First-principles data

We ran r2SCAN+rVV10 on C10H10N2O8 (P-1) and found that its electrons per atom (filled shells, N 2p) is 3.3 and its band centre from the valence band top (filled shells, N 2p) is -4.97 eV. We ran r2SCAN on samarium rhenium silicide (SmRe4Si2) (No. 136) and found that its electrons per atom (filled shells, Sm 5d) is 2.4, its band centre from the Fermi level (filled shells, Sm 5d) is -2.87 eV, its electrons per atom (filled shells, Re 5d) is 6.0, its band centre from the Fermi level (filled shells, Re 5d) is -2.99 eV, its electrons per atom (filled shells, Si 3p) is 2.9 and its band centre from the Fermi level (filled shells, Si 3p) is -3.98 eV. When Rh3CuIn4 (I4/mmm) is calculated with r2SCAN, the states at the Fermi level per eV per atom of its element (Rh 4d) is 0.62, the states at the Fermi level per eV per atom of its element (Cu 3d) is 0.11, the states at the Fermi level per eV per atom of its element (In 5s) is 0.043 and the states at the Fermi level per eV per atom of its element (In 5p) is 0.24. We ran r2SCAN on LiGdC2N4 (No. 11) and found that its distance to the next valence band of its spin is 0.17 eV. When Ti2NbMn2 (Cmcm) is calculated with r2SCAN, the nearest neighbours (Ti–Mn) is 2.48 Å and the nearest neighbours (Nb–Mn) is 2.53 Å. We ran r2SCAN+rVV10 on recoil-free γ-ray resonance absorption by antimony-121 in In3Na4SbSe8 (No. 166) and found that its isomer shift against InSb (Sb) is -8.62 mm/s, its quadrupole coupling (Sb) is -0.46 mm/s, its field gradient Vzz (Sb) is 1.04 ×10²¹ V/m² and its field gradient's asymmetry (Sb) is 0.00. We ran r2SCAN+U+rVV10 on thallium cobalt iodide (Tl2CoI4) (No. 11) and found that its electrons per atom (filled shells, Tl 6s) is 2.0, its band centre from the valence band top (filled shells, Tl 6s) is -3.98 eV, its electrons per atom (filled shells, Tl 6p) is 0.9, its electrons per atom (filled shells, Co 3d) is 7.4, its band centre from the valence band top (filled shells, Co 3d) is -3.74 eV and its electrons per atom (filled shells, I 5p) is 5.3. We ran r2SCAN on CrRuRh6 (P4/mmm) and found that its quadrupole coupling size (Ru) is 23.5 MHz and its highest NQR line (Ru) is 7.04 MHz. When Sc4TiTa3N8 (R-3m) is calculated with r2SCAN, the electrons per atom (filled shells, N 2p) is 4.2 and the band centre from the Fermi level (filled shells, N 2p) is -5.47 eV. When scandium tantalum rhodium antimonide (ScTaRh2Sb2) (No. 31) is calculated with r2SCAN, the electrons per atom (filled shells, Sb 5s) is 1.5, the band centre from the valence band top (filled shells, Sb 5s) is -10.26 eV, the electrons per atom (filled shells, Sb 5p) is 3.6 and the band centre from the valence band top (filled shells, Sb 5p) is -3.64 eV. When Ba2ScPuO6 (P-1) is calculated with r2SCAN, the sizes of spin moments (with spin-orbit coupling, Pu) is 2.53 μB. We ran r2SCAN on EuAuSn intermetallic (No. 44) and found that its resistivity times mean free path along worst axis is 123 ×10⁻¹⁶ Ω m². We ran r2SCAN+U on Co3BO7P (No. 8) and found that its gap slope with pressure is -21.3 meV/GPa, its calculated gap slope with log volume is 2.30 eV, its calculated least direct gap slope with log volume is 2.23 eV, its log moment slope with log volume is 0.05 and its hydrostatic bulk modulus is 108 GPa. When rubidium strontium uranium oxide (Rb3Sr2UO6) (No. 12) is calculated with r2SCAN+U, the nearest neighbours (U–O) is 2.19 Å, the nearest neighbours (Sr–O) is 2.55 Å and the nearest neighbours (Rb–O) is 2.86 Å. We ran r2SCAN on CaPdF4 (I-4m2) and found that its mean Bader basin volume (Ca) is 11.7 Å³, its mean Bader basin volume (Pd) is 18.0 Å³ and its mean Bader basin volume (F) is 14.2 Å³. When C15H10F3NO2 (No. 4) is calculated with r2SCAN + SOC, the valence spin splitting is 0.00 meV and the conduction spin splitting is 0.00 meV. When thallium actinium selenide (Tl5AcSe4) (No. 12) is calculated with r2SCAN+rVV10, the formation energy is -0.89 eV per atom. We ran r2SCAN+rVV10 on sodium cerium plutonium selenide (NaCePu2Se4) (No. 10) and found that its formation energy is -1.92 eV per atom. We ran r2SCAN+rVV10 on CdTlClF2 (No. 99) and found that its shear modulus is 14.2 GPa, its Young's modulus is 38.8 GPa, its Poisson ratio is 0.37, its density is 6.27 g/cm³, its hydrostatic bulk modulus is 47.5 GPa and its universal anisotropy index is 2.7. We ran r2SCAN on Sc3PtGa2Al3 intermetallic (No. 189) and found that its absorption of a small sphere in water (400 to 700 nm) is 13 μm²/μm³ and its absorption of a small sphere in water (700 to 1350 nm) is 4.5 μm²/μm³. We ran r2SCAN+U on TiFe4Bi4SrO15 (No. 8) and found that its quadrupole coupling size (Ti) is 18.3 MHz and its highest NQR line (Ti) is 3.89 MHz. We ran r2SCAN on TiZrSbAs (No. 187) and found that its interband ε2 (0.5 eV) is 53, its interband ε2 (0.75 eV) is 40, its interband ε2 (1 eV) is 32, its interband ε2 (1.25 eV) is 25, its interband ε2 (1.5 eV) is 20 and its interband ε2 (2 eV) is 18. When orthorhombic Cu2BaSe2 is calculated with r2SCAN, the elastic constant (C11) is 83.5 GPa, the elastic constant (C12) is 46.1 GPa, the elastic constant (C13) is 47.1 GPa, the elastic constant (C22) is 111 GPa, the elastic constant (C23) is 38.3 GPa and the elastic constant (C33) is 118 GPa. We ran r2SCAN on Zr2Mn intermetallic (No. 164) and found that its interband ε2 (3 eV) is 17 and its interband ε2 (5 eV) is 10. We ran r2SCAN on strontium iron zinc phosphide (SrFeZnP) (No. 129) and found that its mean spins with what they induce (Fe) is 2.28 μB. When YIn2 (I41/amd) is calculated with r2SCAN, the permittivity at 633 nm (ε1) is -8.9 and the permittivity at 633 nm (ε2) is 24. When Sr3Ga4 intermetallic (No. 63) is calculated with r2SCAN, the width of hyperbolic range is 0.00 eV and the mean interband ε2 from 800 to 2500 nm is 34. When AlB2-type TbB2 is calculated with r2SCAN, the nearest neighbours (B–B) is 1.91 Å and the nearest neighbours (Tb–B) is 2.73 Å. We ran r2SCAN on CaAl6 intermetallic (No. 125) and found that its formation energy is -0.08 eV per atom. We ran HSE06 on C6H18N4O4 (No. 14) and found that its calculated band gap is 7.02 eV. When NiPt2Ag intermetallic (No. 123) is calculated with r2SCAN + SOC, the magnetic anisotropy constant is -5.62 MJ/m³, the magnetic anisotropy energy is -2.1 meV per magnetic atom and the spin magnetisation is 0.33 T. When FeB (Cmcm) is calculated with r2SCAN, the interband ε2 (3 eV) is 14 and the interband ε2 (5 eV) is 8.8.